zinc-blende InN, neutral missing indium atom (V_{In}), simulation box of 32 atoms / PBEsol / theoretical HOMO-LUMO energy gap ΔEHL 0.000 eV
In2Al2P3Bi (space group Pm, #6), bismuth-site germanium (Ge_{Bi}), substitution level 1/4 / TPSS / theoretical HOMO-LUMO energy gap ΔEHL 0.000 eV
ordered MoS0.5Se1.5 (space group P3m1, #156), neutral missing molybdenum atom (V_{Mo}) (next to 3 S and 3 Se), simulation box of 24 atoms / PBE / theoretical HOMO-LUMO energy gap ΔEHL 0.000 eV
Zr3SiO8 (space group Cmmm, #65), zirconium-site niobium (Nb_{Zr}) (site 2 of 2), substitution level 1/6 / mBJ / theoretical HOMO-LUMO energy gap ΔEHL 1.688 eV
ordered PbS0.5Se0.5 (space group P4/nmm, #129), sulfur-site antimony (Sb_{S}), substitution level 1/8 / LDA / theoretical HOMO-LUMO energy gap ΔEHL 0.000 eV
In4Te2SeS (space group P3m1), Bi substituting for Te (site 2 of 2), under -3% of biaxial strain in the (0001) plane, 12.5% Bi / PBE+D3(BJ) (remark: doubtful: the moment doesn't fit the electron count, so bands are partly filled on this k-mesh) / theoretical HOMO-LUMO energy gap ΔEHL 0.000 eV
In3AlN4 (space group P3m1), Ge substituting for In (site 1 of 3), 1 in 12 / PBEsol / theoretical HOMO-LUMO energy gap ΔEHL 0.000 eV
ordered InP0.2As0.8 (space group I-4, #82) / PBEsol / theoretical HOMO-LUMO energy gap ΔEHL 0.000 eV
ordered AlAs0.5Sb0.5 (space group R3m, #160), antimony-site tin (Sn_{Sb}), substitution level 1/7 / LDA / theoretical HOMO-LUMO energy gap ΔEHL 0.000 eV / theoretical largest gap near EF 0.357 eV
Bi5Sb3 (space group R3m, #160) / PBEsol / theoretical HOMO-LUMO energy gap ΔEHL 0.000 eV
In5N2P2As (space group I-4m2, #119) / LDA / theoretical HOMO-LUMO energy gap ΔEHL 0.000 eV
zinc-blende GaSb (space group F-43m), Pb substituting for Ga, 1 in 16 / PBE / theoretical HOMO-LUMO energy gap ΔEHL 0.000 eV
ordered Sn0.125Si0.875 (space group Cmm2, #35), neutral missing silicon atom (V_{Si}) (site 2 of 5), simulation box of 24 atoms / MS2 / theoretical HOMO-LUMO energy gap ΔEHL 0.116 eV
SnSi2CGe2 (space group P3m1, #156) / HSE06 / theoretical HOMO-LUMO energy gap ΔEHL 0.094 eV
CdIn2Se4 (space group Aem2, #39), indium-site tin (Sn_{In}) (site 1 of 2), 25% Sn-doped / PBE+D3(BJ) / theoretical HOMO-LUMO energy gap ΔEHL 0.000 eV
Ga3As2Sb (space group Imm2), S substituting for As, 10% S / PBE (remark: doubtful: the cell isn't fully relaxed) / theoretical HOMO-LUMO energy gap ΔEHL 0.000 eV